wurtzite GaN (P6₃mc), B_Ga–Beᵢ pair, charge +2, atom: Be with 4 N at 1.64 to 1.86 Å, 1 B at 1.89 Å and 3 Ga at 2.30 to 2.46 Å, part of the defect; PBEsol ΔSCF on r²SCAN geometries (remark: such values missed their lab check, which had only other elements); core-level Be 1s binding-energy shift (relative to Be on Ga's site at charge -1): 2.27 eV
zinc-blende InP (F-43m), Be on In's site next to O on P's site, charge 0, atom: Be with 3 P at 2.14 Å, part of the defect; PBEsol ΔSCF on r²SCAN geometries (remark: such values missed their lab check, which had only other elements; one k-point can split like atoms by about 0.3 eV); core-level Be 1s binding-energy shift (relative to Be on In's site at charge -1): 0.51 eV
4H-SiC (P63mc), Be on Si's site next to Sc on Si's site, 4H polytype, charge -1, on the Si site with 4 C at 1.88 to 1.89 Å, atom: Be with 4 C at 1.77 to 2.08 Å, part of the defect; r²SCAN ΔSCF (remark: such values missed their lab check, which had only other elements; HSE06 may give another structure); core-level Be 1s binding-energy shift (relative to Be on Si's site at charge -2): 0.73 eV
hexagonal BN, Be_B–O_N pair, at the measured lattice, charge 0, atom: Be with 2 N at 1.53 Å and 1 O at 1.58 Å, part of the defect; PBEsol ΔSCF on r²SCAN geometries (remark: such values missed their lab check, which had only other elements); core-level Be 1s binding-energy shift (relative to Be on B's site at charge -1): 2.40 eV